Computed values

With transition-state theory on r2SCAN+rVV10, we obtain for the reaction O-H* + Ru(chd)(CO)3 → O-Ru(CO)3(chd·H)* (Ru(chd)(CO)3 = tricarbonyl(1,3-cyclohexadiene)ruthenium) on β-Si3N4(0001) with 6.0 OH and 6.0 NH per nm² (1.50 nm² cell, gas at 10 Pa) (remark: this method missed its lab check on sticking probabilities; a lower path may exist; the slab has a lower form; with estimated vibrations) a log10 of the pre-exponential factor for the reaction from the adsorbed state in s⁻¹ at 250 °C of 13.2 and a log10 of the forward rate constant from the adsorbed state (s⁻¹) at 250 °C of 1.5. Calculations on SiHF adsorbed on the Si-terminated TaSi2(10-12) surface with r2SCAN+rVV10//rev-vdW-DF2 (remark: the same calculation in rev-vdW-DF2 missed its lab check; the surface itself rearranges) yield an energy of formation from HF(g), SiH4(g) and H2(g) of -2.03 eV. Calculations on a Zn atom (neighbours O at 1.97, 1.97, 1.99 and 2.08 Å; nearest metal Zn at 3.09 Å; 4.59 Å from the defect) at an O vacancy (charge +1; the missing O was bonded to 2 Ga and 2 Zn; nearest metals Ga at 1.9 Å, Zn at 2.4 Å, Zn at 2.4 Å, Ga at 2.7 Å and Ga at 3.5 Å) in In-Ga-Zn oxide (amorphous, 1:3:6 metal atomic ratio) with HSE06 on r2SCAN geometries (remark: a learned potential made the glass; this form is never the stable one in HSE06) yield a s-projected atomic spin population (PAW sphere) of 0.002 electrons, a l = 1 projected spin population in the atom's PAW augmentation sphere of 0.001 electrons and a local d spin magnetization in the PAW sphere of 0.001 electrons. With harmonic transition-state theory on rev-vdW-DF2, we obtain for the reaction Co(tmeda)* → Co* + tmeda* on Si-terminated CoSi2(111) (tmeda: tetramethylethylenediamine) (remark: this method missed its lab check on barriers) a lg(k_fwd/s⁻¹) at 200 °C of 6.6, a lg(k_fwd/s⁻¹) at 300 °C of 7.7, a lg(k_fwd/s⁻¹) at 400 °C of 8.5 and a 300 °C reverse rate constant per site at unit coverages, log10(k/s⁻¹) of 9.1. With binary-encounter-Bethe (BEB) theory on Hartree-Fock orbitals with an ωB97M-V threshold, we obtain for gaseous PO(OMe)2 (name: dimethoxooxophosphorus) (remark: not checked against measurements) a 10 eV total electron ionisation (EI) cross-section of 0.0879 Å², a 12 eV total electron ionisation (EI) cross-section of 0.233 Å², a 15 eV total electron ionisation (EI) cross-section of 0.790 Å², a 20 eV total electron ionisation (EI) cross-section of 2.79 Å², a 30 eV total electron ionisation (EI) cross-section of 6.64 Å² and a 50 eV total electron ionisation (EI) cross-section of 10.4 Å². Calculations on a Zn atom (neighbours O at 1.92, 2.01, 2.03 and 2.25 Å; H at 1.60 Å; nearest metal Zn at 2.81 Å; 1.6 Å from the defect) at interstitial H (charge 0; as H on metal; nearest metals Zn at 1.6 Å, Ga at 2.5 Å, Zn at 2.8 Å, Ga at 3.0 Å and In at 3.2 Å) in amorphous In-Ga-Zn oxide (In:Ga:Zn = 1:3:2) with r2SCAN (remark: a learned potential made the glass; the structure isn't a minimum in HSE06; this form is never the stable one in HSE06) yield a s-projected atomic spin population (PAW sphere) of 0.006 electrons, a l = 1 projected spin population in the atom's PAW augmentation sphere of 0.010 electrons and a local d spin magnetization in the PAW sphere of 0.121 electrons. Calculations on the reaction Rh(CH2CHCH)(CO)2* → Rh(CO)2* + CH2CHCH* on Rh(211) with harmonic transition-state theory on RPBE//rev-vdW-DF2 yield a lg(k_fwd/s⁻¹) at 200 °C of 9.5, a lg(k_fwd/s⁻¹) at 300 °C of 10.1, a lg(k_fwd/s⁻¹) at 400 °C of 10.5 and a 300 °C reverse rate constant per site at unit coverages, log10(k/s⁻¹) of 10.2. With optB88-vdW//rev-vdW-DF2, we obtain for the reaction NH* + O* → OH* + N* on Al-terminated θ-CuAl2(001) (remark: the same calculation in rev-vdW-DF2 missed its lab check) a transition-state energy relative to the separately adsorbed reactants of 1.94 eV. With r2SCAN on r2SCAN+rVV10 geometries, we obtain for a Cl atom (in Cl4W; bonded to W, and to Ni of the surface; one of 2 alike) of reacted WCl6 (split into Cl4W (on Ni and Si) and 2 × Cl (on Si)) on clean NiSi(010) (Pnma setting, b the shortest axis) (at a coverage of 0.89/nm²) (remark: the thin slab distorts; the surface is metastable, as it has a lower form; other products may be lower) a net Bader charge of the chlorine atom in the ground state of -0.53 e, a Cl Bader charge (core-hole state, incl. hole charge) of -0.01 e, a core-hole-induced increase in the adsorbate's Bader electron count (overestimates CT) of 0.74 and a peak-to-peak variation of the initial-state chlorine 2p3/2 shift among like atoms of 0.24 eV. With transition-state theory on rev-vdW-DF2//r2SCAN+rVV10, we obtain for the reaction Ta(NMe2)5 → Ta(NMe2)4* + NMe2* (Ta(NMe2)5 = pentakis(dimethylamido)tantalum) at a full inhibitor layer of aniline (bound by aniline → C6H6N* + ½ H2; 2.0 per nm²), less one molecule per cell, on bare W(110) (1.48 nm² cell, gas at 10 Pa) (remark: not checked against measurements; a lower path may exist; a product has no bond to the surface, and might desorb; the product can fall back, so it assumes a further step that takes 1 s; with estimated vibrations) a lg(r_net / s⁻¹) per site, competing pathways excluded, T = 150 °C of -5.3, a lg(r_net / s⁻¹) per site, competing pathways excluded, T = 250 °C of -7.8 and a lg(r_net / s⁻¹) per site, competing pathways excluded, T = 350 °C of -9.4. Calculations on the gas-phase dissociation CH3CF2 → CH2=CF2 + H (parent molecule: 1,1-difluoroethyl radical) with CCSD(T)//ωB97X-D3(BJ) (remark: not checked against measurements) yield a D_0 of 1.66 eV. With detailed balance with unit sticking on optB88-vdW//rev-vdW-DF2, we obtain for the Al(CH3)I2/Mo(110) adsorption system (remark: the same calculation in rev-vdW-DF2 missed its lab check on binding energies; a bond is so stretched that an adsorbate may be little more than its pieces; a pose with a barely broken bond is lower; some starts fell apart, so it may be short-lived) a log10(kd/s⁻¹) for desorption at 200 °C of -24.3, a log10(kd/s⁻¹) for desorption at 300 °C of -17.1 and a log10(kd/s⁻¹) for desorption at 400 °C of -12.0.